Q: What does GGA-PBEsol give for cubic GdPd2In (Fm-3m, cubic)?
A: The near-Fermi-level density of states (DOS, window half-width ≈ 0.2 eV) is 0.557 states/eV per atom, the mean Fermi speed is 6.273 10⁵ m/s, the spin polarisation near the Fermi level is -1.18 % and the largest local magnetic moment (spin contribution) is 6.997 μB.

Task: estimate the LDA result for tetragonal Ru3Zn (I4/mmm, tetragonal).
Answer: near-Fermi-level density of states (DOS, window half-width ≈ 0.2 eV) 1.081 states/eV per atom and mean Fermi speed 3.841 10⁵ m/s

Task: estimate the OFR2 result for ZrVW4 (F-43m) (on the lattice of ZrNbW4).
Answer: near-Fermi-level density of states (DOS, window half-width ≈ 0.2 eV) 0.629 states/eV per atom

Q: What does LDA give for WMoTiC3 (P-6)?
A: The near-Fermi-level density of states (DOS, window half-width ≈ 0.2 eV) is 0.723 states/eV per atom.